Calculations on Immm Nb3B4(001) on Pnnm FeP2(010) with r2SCAN+rVV10 with HSE06 band edges (remark: this method failed a lab check: a barrier's change between two metals on one substrate) yield a ΦBn of 0.386 eV and a ΦBp of 1.23 eV.
Calculations on Cu (001) in contact with TiO2 (001) (anatase type) with r2SCAN+rVV10 with HSE06 band edges yield a ΦBn of 0.169 eV.
With r2SCAN+rVV10, we obtain for trigonal La2O3 (0001) on top of cubic SrTiO3 (100) a work of separation W_sep of 1.25 J/m2, a shortest distance across the interface of 1.90 Å and an interface dipole potential of -0.345 eV.
With r2SCAN meta-GGA, we obtain for Hf on Si(110) an interfacial energy per unit area (γ_int) of -0.678 J/m2.
Calculations on hexagonal MoTe2 (0001) covered by rutile-type CoF2 (100) with r2SCAN+rVV10 with HSE06 band edges yield a VBO (CoF2 relative to MoTe2) of -2.65 eV and a CBO (CoF2 relative to MoTe2) of 1.11 eV.
With r2SCAN+rVV10, we obtain for hexagonal TaB2 (0001) on top of monoclinic AlGa3N4 (010) [wurtzite (11-20)] (remark: this method failed a lab check: work of separation) a work of separation W_sep of 3.00 J/m2.
Calculations on cubic Sr3SnO (110) on top of monoclinic CuAl (11-2) with r2SCAN+rVV10 yield a work of separation W_sep of 1.23 J/m2, a shortest distance across the interface of 2.68 Å and a V_CPD of -2.47 eV.
With r2SCAN+rVV10, we obtain for P-3m1 ZrS2(0001) on F-43m SiC(111)B a work of separation W_sep of 0.860 J/m2, a shortest distance across the interface of 2.19 Å and an interface dipole potential of 0.478 eV.
With HSE06 with r2SCAN's spin-orbit shift, we obtain for a vertical TeO2/SnS2 heterostructure of monolayers a calculated band gap Eg of SnS2 of 2.46 eV and a calculated band gap Eg of TeO2 of 3.67 eV.
Calculations on a vertical WS2/W0.75Mo0.25Te2 heterostructure of monolayers with r2SCAN+rVV10 with HSE06 band edges yield a CBO (WS2 relative to W0.75Mo0.25Te2) of -0.174 eV.
With r2SCAN+rVV10, we obtain for Fm-3m HfO2(111) on C2/c LuNbO4(22-1) a work of separation W_sep of 3.00 J/m2, a shortest distance across the interface of 2.16 Å and an interface dipole potential of -0.207 eV.
Calculations on F-43m ZnS(100) on P-43m Cu3NbS4(100), fit 2 with r2SCAN+rVV10 yield a shortest distance across the interface of 2.26 Å.